According to r²SCAN, In2Ga3AsSb4 in R3m has an E_f of -0.25 eV/atom. According to LDA, Cu2PSe4 in I-42m, No. 121 (remark: doubtful: it includes the strain energy of another functional's geometry) has an E_f of -0.09 eV/atom. At the r²SCAN level, In6La in P4/nbm, No. 125 shows an E_f of -0.36 eV/atom. At the r2SCAN+D3(BJ) level, PtSSe in R-3m, No. 166 shows an E_f of -0.47 eV/atom. According to WC, InRbP in C2/m, No. 12 (remark: doubtful: it includes the strain energy of another functional's geometry) has an E_f of -0.38 eV/atom. At the LAK level, ordered Al1.5Ga2.5C3 in Pm, No. 6 (remark: doubtful: it includes the strain energy of another functional's geometry) shows an E_f of 0.20 eV/atom. According to PBEsol, ordered CrIn2Se3.5S0.5 in Cm, No. 8 has an E_f of -0.46 eV/atom. According to r2SCAN+D3(BJ), silver tricyanomethanide (AgC4N3) in Ima2, No. 46 (remark: doubtful: it relaxed to a cell whose proportions differ from the given one's by over 8%) has an E_f of 0.44 eV/atom. At the SOGGA level, ordered RbKCdSn0.5Si0.5 in Amm2, No. 38 shows an E_f of -0.06 eV/atom. At the PET-OMat-S (machine-learned potential) level, Au3Mn in I4/mmm, No. 139 shows an E_f of -0.10 eV/atom. According to LDA, Bi2GaZr3Hf3 in P-62m, No. 189 (remark: doubtful: it includes the strain energy of another functional's geometry) has an E_f of -0.45 eV/atom. At the vdW-DF2 level, Pb3Sn2STe4 in R3m (remark: doubtful: it includes the strain energy of another functional's geometry) shows an E_f of -0.38 eV/atom. According to r²SCAN, YLuNi2In4 in Amm2 has an E_f of -0.51 eV/atom. At the LDA level, BiSn5In2Ni4 in P-42m, No. 111 (remark: doubtful: it includes the strain energy of another functional's geometry) shows an E_f of -0.06 eV/atom. At the SOGGA level, ordered Sn0.6Ge0.4 in Imma, No. 74 shows an E_f of 0.06 eV/atom. According to LAK, Mg2BN2Br in C2/c, No. 15 (remark: doubtful: it includes the strain energy of another functional's geometry) has an E_f of -1.33 eV/atom. At the r²SCAN level, ScTi2Ga4 in I4/mmm shows an E_f of -0.58 eV/atom. At the PBEsol level, VHfTaC3 in I4mm shows an E_f of -0.65 eV/atom. At the WC level, RuSc6Te2 in P-62m, No. 189 (remark: doubtful: it includes the strain energy of another functional's geometry) shows an E_f of -0.77 eV/atom. At the SevenNet-0+D3(BJ) (machine-learned potential) level, LaO2 in Immm, No. 71 shows an E_f of -2.94 eV/atom. According to r²SCAN, BiPdMg2 in P4/mmm, No. 123 has an E_f of -0.38 eV/atom. At the PET-OMat-S (machine-learned potential) level, Cu6Pt5PdNi2Co2 in P1, No. 1 shows an E_f of -0.01 eV/atom. At the r2SCAN+rVV10 level, Ge2SbS3 in P21/m, No. 11 shows an E_f of -0.24 eV/atom. At the PET-OMat-S+D3(BJ) (machine-learned potential) level, GaAl5N5P in R3, No. 146 shows an E_f of -1.11 eV/atom. At the r²SCAN level, Sc2Hf3ZrAl6 in Imm2 shows an E_f of -0.43 eV/atom. According to optB86b-vdW, ordered Mg0.5Cd0.5Se0.5Te0.5 in Cc, No. 9 (remark: doubtful: it includes the strain energy of another functional's geometry) has an E_f of -0.76 eV/atom. According to SOGGA11, Pt2NiRu5 in C2/m, No. 12 (remark: doubtful: it includes the strain energy of another functional's geometry) has an E_f of 0.09 eV/atom. At the r2SCAN-L level, RuNbTa2 in Fm-3m, No. 225 (remark: doubtful: it includes the strain energy of another functional's geometry) shows an E_f of -0.26 eV/atom. At the r²SCAN level, Bi3Sc6TeS2 in C2/m, No. 12 shows an E_f of -1.29 eV/atom. At the LAK level, Ta2Co3Ni3Al4 in I4/mmm (remark: doubtful: it includes the strain energy of another functional's geometry) shows an E_f of -0.33 eV/atom. At the SevenNet-l3i5 (machine-learned potential) level, α-zirconium monosilicide in Pnma, No. 62 shows an E_f of -0.93 eV/atom. As measured, ZrSi (Pnma) has a formation enthalpy of -37 kcal/mol (FeB type, 298 K). At the PBEsol level, strontium trisulfide (SrS3) in Aea2, No. 41 shows an E_f of -1.09 eV/atom.